Calculated properties

[LAK on r2SCAN geometries] amorphous In-Zn-O with In:Zn = 1:5, O atom (bonded to 3 Zn; to 4 Zn without the defect; 3.45 Å from the defect) at an O vacancy holding two H (charge +2; as one H on metal and a hydroxyl; the missing O was bonded to 4 Zn; nearest metals Zn at 1.7 Å, Zn at 2.0 Å, Zn at 2.2 Å, Zn at 2.6 Å and In at 3.1 Å) (remark: such values missed their lab check; a learned potential made the glass; includes a lasting rearrangement of the glass): ¹⁷O quadrupolar coupling constant C_Q = 3.03 MHz
[HSE06] ordered GeSe0.25S0.75 in #2, selenium-site silicon (Si_Se), ordered alloy (remark: a further charge may be stable): lowest stable charge state = -2 e
[r2SCAN+rVV10] β-Si3N4(0001) functionalized with NH2 at 6.0/nm² and NH at 6.0/nm², band of the symmetric N-H stretch of NH2 bonded to Hf (the higher in wavenumber of 2 such; one mode per cell) at the reacting site before the step N-HfCl(NH2)2* + NH3 → N-Hf(NH2)3* + HCl (earlier: HfCl4 binds at N-H and loses Cl as HCl, then NH3 replaces the grafted group's Cl with NH2, releasing HCl (twice)), lateral cell size 1.5 nm²: mean bond distance of the stretching bonds = 1.012 Å, interatomic force constant along the bond axis, from the Cartesian Hessian = 41.7 eV/Å²
[PBEsol on r2SCAN geometries] Si(100)-(2×1), with one Cl on each dimer atom, one impact of a neutral 75 eV Ar atom, incident along the normal, aimed at a point 0.1 Å from the highest Si atom, on a line that passes 0.75 Å from Cl 1.9 Å above the top and 0.10 Å from Si at the top, slab at 0 K, at the moment of the greatest force on the projectile (remark: not checked against measurements; one trajectory, not a mean): relative potential energy (reference: substrate at rest, projectile far from the surface) = 24.89 eV
[r2SCAN + transition-state theory] a-In-Si-O (In:Si = 14:1) containing an H_i defect, mean value over samples (remark: a learned potential made the glass; the activation energy is too high, to judge by measurements on In-Ga-Zn oxides): trap-limited defect diffusivity at 100 °C as log10(D in cm²/s), EF at the CBM, trapping in charge state -1 = -18.1, trap-limited defect diffusivity at 200 °C as log10(D in cm²/s), EF at the CBM, trapping in charge state -1 = -14.6, trap-limited defect diffusivity at 300 °C as log10(D in cm²/s), EF at the CBM, trapping in charge state -1 = -12.4, trap-limited defect diffusivity at 400 °C as log10(D in cm²/s), EF at the CBM, trapping in charge state -1 = -10.8
[ωB97M-V/C-PCM//B3LYP-D4] the aqueous reaction S(O)2(OH)(OOH) + SiH(SiH3)(OSiH3)2 → H2SO4 + Si(OH)(SiH3)(OSiH3)2, undissociated molecules at 1 mol/L in pure water, no explicit solvent (remark: checked against only a few measurements): G(products) − G(reactants) at 25 °C = -467.7 kJ/mol
[r2SCAN] a-In–Ga–Zn–O with cation ratio In:Ga:Zn = 10:1:1, O atom (bonded to 3 In; 2.76 Å from the defect) at interstitial H (charge +1; as a hydroxyl; nearest metals In at 2.7 Å, In at 2.7 Å, In at 2.7 Å, In at 3.2 Å and In at 3.2 Å) (remark: not checked against measurements; a learned potential made the glass; the structure isn't a minimum in HSE06; without the cell's charged background, about 0.2 eV higher per unit of positive charge; with the core hole its sign may differ): ΔEB(O 1s, initial state) with respect to the pristine-film O average = -0.68 eV, O 1s BE shift (initial state only, same atom, defective minus pristine) = 0.12 eV
[spin-polarized r2SCAN+rVV10 on geometries relaxed without spin] shorted metal-ferroelectric-metal structure of Pca2_1 HfO2(001) with Ti-terminated TiN(111) as top and bottom electrodes, 8 cation planes thick, rock-salt TiN strained to fit the film, abrupt single-domain model, polarization counted from cubic fluorite, with 1 O added for each outermost cation at its top interface, polarized toward the top interface (remark: not checked against measurements; includes any change in the interface's reconstruction): uncorrected reaction energy for adding oxygen to the stoichiometric interface from O2 at 0 K = -5.57 eV per O added
[r2SCAN] a-In–Ga–Zn–O with cation ratio In:Ga:Zn = 1:3:2, In atom (bonded to 5 O; 2.65 Å from the defect) at interstitial H (charge -1; as a hydroxyl; nearest metals Zn at 2.4 Å, Ga at 2.4 Å, In at 2.7 Å, Zn at 2.8 Å and Zn at 2.8 Å) (remark: such values missed their lab check, which had only other elements; a learned potential made the glass; metals trap two of the electrons, and in HSE06 such forms are almost never as stable as charge +1): ¹¹⁵In NQCC (C_Q) = -271 MHz, ηQ = 0.17
[r2SCAN on PBEsol geometries] tungsten (W) in #229, substitutional Cr on the W site at the 1/2⟨111⟩ 71° mixed dislocation, slip vector 1/2⟨111⟩ on (110), line sense along ⟨111⟩, one defect per 8.2 Å of dislocation length (remark: this method missed its lab check): binding energy to the dislocation (positive = attractive) = 0.93 eV
[r2SCAN+rVV10] 2×1-reconstructed Si(001) surface with its top layer of Ge, otherwise clean, reaction SnH2* → SnH* + H* (decomposition of an adsorbed fragment; the group's H moves to a surface Ge atom that is bonded to its site) bridging neighbouring atoms of two dimers in one row (Ge and Ge), periodic cell with a 2.36 nm² cross section (remark: the reference surface relaxed to a lower form): change in outward electric dipole moment per cell on forming the activated complex from the unreacted surface = 0.02 e Å, net Hirshfeld charge on the reacting Ge centre at the saddle point = 0.10 e, net Hirshfeld charge on the reacting Sn centre at the saddle point = 0.28 e, net Hirshfeld charge on the reacting H centre at the saddle point = -0.10 e, surface-normal dipole change per cell (outward positive), from the surface before the step to the adsorbed products = -0.02 e Å
[RPBE on r2SCAN geometries] disilicon dinitride oxide (Si2N2O), lattice N atom given an initial recoil energy, sinoite, lattice axes ordered c < b < a, site with 3 bonds to Si, 200-atom cell, 0 K, primary knock-on directed roughly 3° off one of its bonds, towards the atom at its other end, 3° from the nearest bond direction, 167° from the c axis, line passing 0.1 Å from the Si atom 1.7 Å ahead, single MD trajectory, recoil energy 74 eV (remark: not checked against measurements): excess energy of the relaxed damaged cell over the undamaged cell = 8.55 eV
[r2SCAN+rVV10] clean Si(001)-(2×1) with a top layer of P, neutral Bi atom on Si's site, 2.36 nm² slab cell (remark: includes a rearrangement of the surface): average Bi–host bond length, third atomic layer, beneath a dimer row = 2.59 Å
[a mean-field microkinetic model on rev-vdW-DF2 (worse than guessing on published processes)] thermal ALD of ZrSi2 on Si-terminated ZrSi2(021) (axes c < a < b) from Zr(N(CH3)2)3Cp, then SiH4, then H2, doses: 10 Pa for 2 s then 100 Pa for 10 s then 100 Pa for 10 s, with 5 s purges (remark: this model missed its lab check; the model has no sink for the precursor's carbon, so any that stays limits growth; no growth of ZrSi2, with solid Si3N4 favoured; that may be false, as this functional puts deposition too far uphill): net Si growth per cycle at 100 °C = 0.00 atoms/nm², net Zr growth per cycle at 100 °C = 0.00 atoms/nm², net Si growth per cycle at 200 °C = 0.00 atoms/nm², net Zr growth per cycle at 200 °C = 0.00 atoms/nm², net Si growth per cycle at 300 °C = 0.00 atoms/nm², net Zr growth per cycle at 300 °C = 0.00 atoms/nm²
[optB88-vdW//rev-vdW-DF2] elementary reaction MoBr4(ads) + SiCl3(ads) → MoBr3(ads) + SiBrCl3(ads) on Si-terminated hex-MoSi2(10-11) (remark: this method puts whole depositions too far uphill; the surface itself rearranges): reaction energy with each species adsorbed separately = 0.28 eV
[r2SCAN+rVV10] clean (10-10) facet of GaN, etch step CF3I(g) → CF3 (on 1 Ga) + I (on 1 Ga), where the CF3 is held only through its F, with no bond from its C to the surface (CF3I breaking its C-I bond), periodic slab with a lateral area of 0.99 nm² (remark: not checked against measurements): energy barrier from the adsorbed reactants to the transition state = 1.21 eV, saddle-point energy relative to the separated-reactant asymptote = 0.21 eV, overall energy barrier (largest rise from any state to a later one) = 1.21 eV
[transition-state theory on r2SCAN+rVV10] lone In adatom at a step of Ag(100) whose edge runs along a close-packed row (remark: this method missed its lab check on barriers): hopping rate per path for step descent at 25 °C = 2500 s⁻¹, hopping rate per path for step descent at 100 °C = 160000 s⁻¹, hopping rate per path for step descent at 250 °C = 1.8e+07 s⁻¹, hopping rate per path for step descent at 400 °C = 2.4e+08 s⁻¹
[PBEsol with a finer k-mesh on r2SCAN+rVV10 geometries] shorted metal-ferroelectric-metal structure of Pca2_1 Hf0.5Zr0.5O2(001) with Mo(110) as top and bottom electrodes, 8 cation planes thick, ordered alloy, bcc Mo strained to fit the film, abrupt single-domain model, polarization counted from cubic fluorite, with Sc in place of all the outermost cations and 1/2 O removed for each outermost cation at its top interface (remark: not checked against measurements): [E(P↑) − E(P↓)]/A = -0.57 J m-2
[r2SCAN] Mn segregated to the coincidence interface between Ru(0001) and N-terminated TaN(0001) in the WC structure, substitutional on Ru (1.0 Å from the interface plane, one solute per 1.01 nm²), 16:13 commensurate cells, misorientation 13.9°, TaN strains 2.2% and 2.2% (remark: not checked against measurements; an idealized interface, with no sites tried inside the TaN): E_seg relative to a substitutional site in bulk Ru (negative if bound) = -0.60 eV
[r2SCAN-D4/SMD//B3LYP-D4] HF-promoted aqueous Si–Br hydrolysis in SiH2(SiH3)–Br (a model cluster for Si after halogen etching), 3 extra explicit H2O, [etchant] = 1 M, direct, adduct-free alternative to the lowest pathway found (remark: this method missed its lab check; rough, as a constrained structure stands in for a saddle): largest free energy barrier at 25 °C measured from the reactants or any preceding minimum = 34.6 kJ/mol
[ωB97M-V/SMD//B3LYP-D4 with 12 explicit outer waters] aqueous half-reaction [Ru(NH3)3(H2O)4]⁴⁺ + e⁻ ⇌ [Ru(NH3)3(H2O)3]³⁺ + H2O (remark: the method's mean absolute error on like measurements is 0.19 V): E° vs SHE = 2.25 V
[HSE06 ΔSCF on r2SCAN+rVV10 geometries] bare AlN(10-10), Cl atom (bonded to Ta, and to Al of the surface; one of 4 alike) of intact adsorbed TaCl5, coverage 1.08 per nm² (remark: not checked against measurements; partly dissociated, with a bond stretched by over 18%; at best metastable, as a reacted form is lower): ΔBE Cl 2p3/2 vs. gaseous TaCl5 reference averaged over 5 Cl atoms bonded to Ta = -1.83 eV
[LAK on r2SCAN geometries] a-In–Ga–Zn–O with cation ratio In:Ga:Zn = 1:4:1, O atom (bonded to 1 In and 2 Ga; 3.86 Å from the defect) at interstitial H (charge +1; as a hydroxyl; nearest metals Ga at 2.4 Å, Ga at 2.4 Å, Ga at 2.8 Å, Zn at 3.0 Å and Ga at 3.1 Å) (remark: such values missed their lab check; a learned potential made the glass): ¹⁷O quadrupolar coupling constant C_Q = 3.40 MHz
[LAK on r2SCAN geometries] amorphous Ga2O3, Ga atom (bonded to 5 O at 1.86 to 2.10 Å), defect-free, melt-quenched sample 6 (remark: such values missed their lab check; a learned potential made the glass): quadrupole interaction constant C_Q of the ⁷¹Ga nucleus = -17.4 MHz
[r2SCAN] Si₂Ge≡Ge• centre near the SiO2/relaxed Si0.5Ge0.5(001) interface, 1.4 Å into the Si0.5Ge0.5 from interface 1, total charge 0, reaction: Ge• + H2O → Ge-OH + H (remark: one path at one site in one model; the released atom ends up bonded, not free; more than one step, with one saddle converged; only H's modes are counted; not checked against measurements): zero-point energy contribution to the forward reaction barrier for hydrogen (¹H) = -0.229 eV, zero-point vibrational energy (ZPVE) correction to the forward barrier height, deuterium case = -0.162 eV, zero-point shift of the backward barrier, protium = -0.103 eV, ΔZPE‡_rev (D) = -0.073 eV, ZPE correction to ΔE_rxn with ordinary hydrogen (protium) = -0.125 eV, ΔZPE of reaction for D = -0.089 eV
[PBEsol] polar orthorhombic (Pca21) Hf0.5Zr0.5O2 with Ga on 3.12% of the cation sites and P on 3.12% of the cation sites, zero stress, one Hf15Zr15GaPO64 special quasirandom structure (SQS) (remark: not checked against measurements): theoretical energy band gap (counting any defect levels) = 3.87 eV
[DD-r2SCAN + one-dimensional multiphonon theory with HSE06 coupling] IGZO (InGaZnO4) in #10, zinc–nitrogen complex (Zn_Ga–N_O), cation-ordered structure, O site coordinated by 2 Ga + 2 Zn, average distance 1.99 Å, total magnetic moment 2 μB for q = +2 and 1 μB for q = +1, metastable configuration for q = +2 (remark: one charge is never the lowest (negative U); other routes probably dominate; such values missed their lab check badly, and real capture can be far faster): electron capture cross-section σn at 300 K via direct multiphonon emission, defect charge q = +2 before capture = 2.2e-16 cm²
[r2SCAN with HSE06 band edges] rutile GeO2 in P42/mnm, Ba on Ge's site, with the pure elements as reservoirs (remark: not checked against measurements): defect formation enthalpy with the Fermi energy at midgap = 7.55 eV, energetically most favorable charge state, Fermi level halfway between VBM and CBM = -1 e
[r2SCAN+rVV10//rev-vdW-DF2] reaction MoCp(CO)2(NO)* → MoCp(CO)(NO)* + CO* on Mo(321) precovered with 10.8 H per nm², simulation cell of 1.67 nm² in the surface plane (remark: the same calculation in rev-vdW-DF2 missed its lab check on clean surfaces' barriers; an adsorbed state may be short-lived): Ea from the adsorbed reactant = 0.33 eV
[LC-ωPBE-D3(BJ)/SMD//B3LYP-D4] the aqueous cleavage of the Ga-N bond of Ga(OH)2(H2O)-NHGa(OH)2(H2O) (a cluster model of GaN) by HF with H3O⁺, 3 further explicit waters, etchant at 1 mol/L, its parts already together, a path on which the metal first binds the new group (remark: this method missed its lab check; includes the metal's uptake of water; the metal may hold too few waters; forms with a further bridge, which can be much lower, were left out): Gibbs free energy of the reactant complex relative to the separated reactants at 25 °C = -47.6 kJ/mol, Gibbs free energy change at 25 °C from the separated reactants to transition state 1 (Ga-F bond-forming step) = -12.6 kJ/mol, free energy at 25 °C of the intermediate with the bond unbroken and a new non-aqua ligand on the metal centre, relative to the isolated reactants = -60.8 kJ/mol
[DD-RSH-CAM] zinc-blende cadmium telluride in #216, aluminum in an interstitial position (Al_i) (remark: a lower state may be missing; this method missed its lab check): upper limit of the stable charge-state range = 3 e, lowest stable charge state = 0.00 e
[r2SCAN on PBEsol geometries] titanium disilicide (TiSi2) in #70, randomly distributed Mo_Ti substitutional defects, 2.9 defects per 100 lattice sites, i.e. 9% of the Ti sublattice: DOS at EF = 0.28 states/(eV atom)